Computed values

formula	symmetry	functional	remark	result
MoPd3	P63/mmc	r2SCAN	-	DOS near E$_{F}$ (about ±0.4 eV) 0.901 states/eV per atom; maximum phonon frequency at Γ (simulation cell) 232.2 cm⁻¹
Al$_{7}$P$_{6}$Sb	R3m	LDA	-	DOS near E$_{F}$ (about ±0.4 eV) 0.050 states/eV per atom
PdNi$_{2}$AuSn$_{2}$	Cmmm	r2SCAN	-	DOS near E$_{F}$ (about ±0.4 eV) 0.548 states/eV per atom; maximum phonon frequency at Γ (simulation cell) 242.9 cm⁻¹
Cr$_{2}$Ni$_{3}$Pt$_{3}$	Fmmm	HSE06	doubtful: the cell isn't fully relaxed	DOS near E$_{F}$ (about ±0.4 eV) 0.421 states/eV per atom; spin polarization near E$_{F}$ 29.75 %; VRH shear modulus G 64.86 GPa; modulus of elasticity (Hill average) 171.2 GPa; maximum phonon frequency at Γ (simulation cell) 263.0 cm⁻¹; maximum site-projected spin moment 3.600 μ_B